211 MAX phase Ti<sub>2</sub>AlC | r2SCAN | coefficient of thermal expansion (CTE) in the a direction at room temperature 7.0 ppm/°C | α<sub>b</sub> (300 K) 7.0 ppm/°C | α<sub>c</sub>(300 K) 6.4 ppm/°C; vs observed: linear thermal expansion coefficient 9.62 10⁻⁶/K (ceramic), linear thermal expansion coefficient 10 10⁻⁶/K (211 MAX phase, along c, high-temperature diffraction)